{"formula": "TaOsSb", "sg": "F-43m", "case": "(110) surface, 8.7 Å film", "xc": "HSEsol", "computed bandgap energy [eV]": 0.36}
{"formula": "Sc₅Sb₄S", "sg": "I4/mmm", "case": "(100) face, t_film = 4.0 Å", "xc": "hybrid DFT (HSE06)", "computed bandgap energy [eV]": 0.00}
{"formula": "Sc₂NiAl₄Si₂", "case": "thin (001)-oriented layer, approximately 9 Å thick, indexed in the ordered unit cell, with Hf on the outermost Sc sites", "xc": "hybrid DFT (HSE06)", "computed bandgap energy [eV]": 0.00}
{"formula": "CsAlTe₂", "sg": "I4/mcm", "case": "(100) face, t_film = 13.4 Å", "xc": "hybrid DFT (HSE06)", "computed bandgap energy [eV]": 2.98}
{"formula": "Au2Cu", "sg": "I4/mmm", "case": "(001) surface, 5.7 Å film", "xc": "hybrid DFT (HSE06)", "computed bandgap energy [eV]": 0.00}
{"formula": "TiNb", "case": "thin (110)-oriented layer, thickness ≈ 10 Å, Al substituted for the outermost Nb", "xc": "DFT (LDA)", "computed bandgap energy [eV]": 0.00}
{"formula": "MnIrCoAl", "sg": "F-43m", "case": "(110) surface, 10.3 Å film", "xc": "DFT (r2SCAN)", "computed bandgap energy [eV]": 0.00}
{"formula": "Au₂CuSn₃", "sg": "C2/m", "case": "(100) face, t_film = 6.5 Å", "xc": "DFT (PBEsol)", "computed bandgap energy [eV]": 0.00}
{"formula": "Cs₂TlVF₆", "case": "thin (110)-oriented layer, thickness ≈ 13 Å, Cl substituted for the outermost F", "xc": "DFT (r2SCAN)", "computed bandgap energy [eV]": 0.69}
{"formula": "Ba₂CoN₂", "case": "thin (001)-oriented layer, approximately 13 Å thick, indexed in the ordered unit cell, with O on the outermost N sites", "xc": "hybrid DFT (HSE06)", "remark": "doubtful", "computed bandgap energy [eV]": 0.57}
{"formula": "RuAl₈", "case": "thin (100)-oriented layer, t_film ≈ 13 Å, surface ∥ parent {110}_cubic", "xc": "DFT (r2SCAN)", "computed bandgap energy [eV]": 0.00}
{"formula": "Cd₄ZnS₄Se", "sg": "Imm2", "case": "(010) face, t_film = 8.1 Å", "xc": "HISS+SOC", "computed bandgap energy [eV]": 2.86}
{"formula": "Pt₃Pd₇", "sg": "C2/m", "case": "(100) face, t_film = 13.7 Å", "xc": "HSEsol", "computed bandgap energy [eV]": 0.00}
{"formula": "Pb₂O₃", "sg": "R-3", "xc": "optPBE-vdW", "computed bandgap energy [eV]": 1.21}
{"formula": "Co₆BSn₂", "sg": "Fm-3m", "xc": "mBEEF", "computed bandgap energy [eV]": 0.00}
{"formula": "RhPt₂Zn", "sg": "I4/mmm", "case": "(100) face, t_film = 5.8 Å", "xc": "WC", "computed bandgap energy [eV]": 0.00}